Calculated properties

| Compound | Symmetry | Case | Functional | Remark | Result |
|---|---|---|---|---|---|
| Si₂N₂O/Si(001) | - | Si dangling bond (backed by three Si, a centre of the Pb family) with P in place of the Si near the interface, 0.9 Å from interface 1 on the Si side | r²SCAN | one site in one model; shallow levels aren't counted | q for all EF within the Si band gap 0.00 e |
| HfSiO₄ | I4₁/amd | point defect Va_Si, charge +2, spin 2, about Cs symmetry, nucleus: O with 1 Si at 1.86 Å and 2 Hf at 2.28 to 2.30 Å, 4.56 Å from the atom with the most spin, mean of 2 alike | DD-PBE0 on HSE06 geometries | a lower, rearranged state exists; the state is in doubt | isotropic hyperfine parameter a for ¹⁷O -13.0 MHz; anisotropic ¹⁷O hyperfine coupling constant b (A∥ = a + 2b) -32.0 MHz; ¹⁷O quadrupole coupling constant -13.2 MHz; atomic spin population (Voronoi partitioning) 0.847 electrons |
| PdAl | P2₁3 | O at a vacancy of Pd near Pd on Al's site | PBEsol | not checked against measurements | formation energy relative to that of interstitial O next to a vacancy of Al -0.50 eV |
| O-transfer channel of the gas-phase RuCl₂(CO)₂ + N₂O reaction leading to RuOCl₂(CO)₂ + N₂ | - | - | CCSD(T)//ωB97X-D3(BJ) | the same calculation in ωB97M-V missed its lab check on transition metals' reaction enthalpies; spin-contaminated; a ground state's spin is unsure | enthalpy of reaction at 298 K -111.3 kJ/mol |
| (2×1) O overlayer of 0.5 ML coverage on Mo(110), O in threefold hollows | - | one impact of a neutral 50 eV Ar atom, incident along the normal, on a line that passes 0.97 Å from Mo 0.1 Å below the top and 1.70 Å from Mo at the top, slab at 0 K | r2SCAN molecular dynamics | not checked against measurements; one trajectory, not a mean | final translational energy E_f of scattered Ar 5.36 eV; fraction of incident energy retained by the reflected Ar 10.7 %; polar exit angle θf of scattered Ar, measured from the normal 18 degrees; change in flight direction of the Ar projectile on reflection 162 degrees |
| amorphous form of Ga₂O₃ | - | O atom (bonded to 3 Ga; 3.24 Å from the defect) at an O vacancy holding one H (charge +1; as H on metal; the missing O was bonded to 3 Ga; nearest metals Ga at 1.6 Å, Ga at 2.8 Å, Ga at 3.0 Å, Ga at 3.1 Å and Ga at 3.3 Å) | r²SCAN | not checked against measurements; a learned potential made the glass; without the cell's charged background, about 0.2 eV higher per unit of positive charge; with the core hole its sign may differ | O 1s XPS binding energy shift (initial-state approximation) referenced to the mean of all O sites in the defect-free film -0.05 eV; initial-state chemical shift of the O 1s XPS binding energy from the same atom's defect-free value 0.15 eV |
| β-Si₃N₄(0001) covered with NH₂ (6.0 nm⁻²) and NH (6.0 nm⁻²) | - | band of the scissor of CH2 bonded to C and N (mixed with the antisymmetric deformation of CH3 bonded to C; the higher in wavenumber of 2 such; one mode per cell) at the reacting site before the step N-Hf(NH2)(NEtMe)2* + NH3 → N-Hf(NH2)2(NEtMe)* + HNEtMe (earlier: Hf(NEtMe)4 binds at N-H and loses NEtMe as HNEtMe, then NH3 replaces the grafted group's NEtMe with NH2, releasing HNEtMe), cell area 1.5 nm² | rev-vdW-DF2 | such values missed their lab check in r2SCAN+rVV10 | harmonic frequency 1460 cm-1 |
| interstitial oxygen near the interface between amorphous Al₂O₃ and bixbyite In₂O₃(001) | - | 0.0 Å into the amorphous Al2O3 from interface 2, bonded to 1 Al + 1 In + 1 O at charge +2, bonded to 4 In at charge -2 | HISS | one site in one model; one charge is only metastable; the defect moves or rebonds away from this site; its depth differs with its charge; the same calculation in HSE06 missed its lab check | E(0/-1) − EV in bixbyite In₂O₃ 3.71 eV |
| the reaction SiI3CH2CHCH2* → CH2CHCH2* + SiI3* on Ni/Si-terminated NiSi(010) (axes b < a < c) | - | - | harmonic transition-state theory on optB88-vdW//rev-vdW-DF2 | the same calculation in rev-vdW-DF2 missed its lab check on barriers; an adsorbate has partly split; only an estimate, as no saddle converged | common logarithm of the rate constant of the back reaction in s⁻¹ per site, at 300 °C and unit coverages 0.4 |
| reaction Ru(cymene)(tmm)* → Ru(cymene)* + tmm* on Ru(0001) precovered with 5.0 H per nm² | - | 1.59 nm² cell, cymene: p-cymene, tmm: trimethylenemethane | harmonic transition-state theory on rev-vdW-DF2 | this method missed its lab check on clean surfaces' barriers; the search may have missed a lower arrangement of the layer; DFT didn't follow the whole path; may be too fast, as any rise to the separated fragments isn't counted | log10 of the forward rate coefficient in s⁻¹ at 200 °C 4.7; log10 of the forward rate coefficient in s⁻¹ at 300 °C 6.1; log10 of the forward rate coefficient in s⁻¹ at 400 °C 7.2 |
| clean Au(111) | - | ordered monolayer of the amine C4H11N (R-NH2 → RNH2*, R = butyl), packing density 5.49 molecules/nm², 2 per supercell | BEEF-vdW on rev-vdW-DF2 geometries | not checked against measurements; without the herringbone reconstruction | work function of the bare surface 5.37 eV |
| cubic Y₂O₃ | - | (Zr_Y + Va_O) complex, most stable geometry for each charge state | HSEsol | the supercell may bias an open shell's anisotropy; not checked against measurements | P_min (q = 0), lowest principal value of the elastic dipole tensor Pij (P > 0 for expansion) -5.1 eV; second-largest principal component of the elastic dipole tensor for charge state 0 (positive if the defect expands the lattice) -2.8 eV; P1 in the 0 charge state (elastic dipole principal values ordered P1 ≥ P2 ≥ P3, positive for dilatation of the crystal) -0.9 eV |